With HISS + transition-state theory with r2SCAN prefactors, we obtain for hydrogen interstitial (H_i) in low-density amorphous InGaZnO4, density 4.75 g/cc (number of atoms: 168, sample index: 5) (remark: a learned potential made the glass; the activation energy is too high, to judge by measurements) a log10 of the defect's diffusivity in cm²/s (charge +1, at 100 °C) of -22.3, a log10 of the defect's diffusivity in cm²/s (charge +1, at 200 °C) of -17.8, a log10 of the defect's diffusivity in cm²/s (charge +1, at 300 °C) of -14.8 and a log10 of the defect's diffusivity in cm²/s (charge +1, at 400 °C) of -12.8.
With DD-PBE0 + transition-state theory with r2SCAN prefactors, we obtain for O vacancy in amorphous In–Ga–Zn–O with a cation ratio In:Ga:Zn of 1:1:2 (number of atoms: 162, sample index: 8) (remark: a learned potential made the glass; not checked against measurements; corrected for the glass's own relaxation) a log10 of the defect's diffusivity in cm²/s (at 100 °C, Fermi level at the conduction band minimum, with trapping at charge 0) of -24.1, a log10 of the defect's diffusivity in cm²/s (at 200 °C, Fermi level at the conduction band minimum, with trapping at charge 0) of -19.0, a log10 of the defect's diffusivity in cm²/s (at 300 °C, Fermi level at the conduction band minimum, with trapping at charge 0) of -15.6 and a log10 of the defect's diffusivity in cm²/s (at 400 °C, Fermi level at the conduction band minimum, with trapping at charge 0) of -13.2.
With HSE06 + transition-state theory with r2SCAN prefactors, we obtain for oxygen vacancy in amorphous mixed Ga–Zn oxide, metal ratio Ga:Zn = 2:1 (number of atoms: 168, sample index: 5) (remark: a learned potential made the glass; not checked against measurements; a lower path may be missing) a log10 of the defect's diffusivity in cm²/s (at 100 °C, Fermi level at the conduction band minimum, with trapping at charge 0) of -28.0, a log10 of the defect's diffusivity in cm²/s (at 200 °C, Fermi level at the conduction band minimum, with trapping at charge 0) of -22.5, a log10 of the defect's diffusivity in cm²/s (at 300 °C, Fermi level at the conduction band minimum, with trapping at charge 0) of -18.8 and a log10 of the defect's diffusivity in cm²/s (at 400 °C, Fermi level at the conduction band minimum, with trapping at charge 0) of -16.3.